Simulation summary

| crystal | space group | method | remark | heat of formation [eV atom⁻¹] |
|---|---|---|---|---|
| monoclinic ordered Hg0.5Zn0.5Te | C2/m | rev-vdW-DF2 | - | -0.13 |
| In3AlB2N6 | Amm2 | LDA | doubtful: it includes the strain energy of another functional's geometry | -0.33 |
| rhombohedral La3ScO6 | R-3 | SevenNet-0 (machine-learned potential) | - | -3.51 |
| trigonal Al4B4N5As3 | P3m1 | MACE-MPA-0 (machine-learned potential) | - | -0.33 |